Calculated properties

- H-terminated Ge(111) (one H per surface Ge atom), etch step (*Ge)2GeF2 + HF(g) + H2O(g) → (*Ge)GeF3 + *GeH + H2O(g) (HF breaking the Ge-Ge back bond, with H2O as the proton's relay; once the site has reacted with 1 HF), 1.25 nm² surface cell: transition-state theory on RPBE//r2SCAN+rVV10 (remark: r2SCAN+rVV10 missed its lab check on barriers; a lower path may exist) base-10 logarithm of the first-order rate constant in s⁻¹ for reaction of the adsorbed reactant at 25 °C -24.3, base-10 logarithm of the first-order rate constant in s⁻¹ for reaction of the adsorbed reactant at 250 °C -9.0, base-10 logarithm of the first-order rate constant in s⁻¹ for reaction of the adsorbed reactant at 600 °C -0.9
- α-cristobalite SiO$_2$(101) at a single-silanol coverage of 4.9 groups/nm², etch step (*CH2)SiF(CH3)2 + HF(g) + NH3(g) → *CH3 + NH3(g) + SiF2(CH3)2(g) (HF breaking the last Si-C back bond, with NH3 as the proton's relay), 1.63 nm² surface cell: transition-state theory on HSE06-D3(BJ)//r2SCAN+rVV10 (remark: r2SCAN+rVV10 missed its lab check on barriers; a higher saddle may lie on the way) base-10 logarithm of the first-order rate constant in s⁻¹ for reaction of the adsorbed reactant at 25 °C -16.4, base-10 logarithm of the first-order rate constant in s⁻¹ for reaction of the adsorbed reactant at 250 °C -4.0, base-10 logarithm of the first-order rate constant in s⁻¹ for reaction of the adsorbed reactant at 600 °C 2.5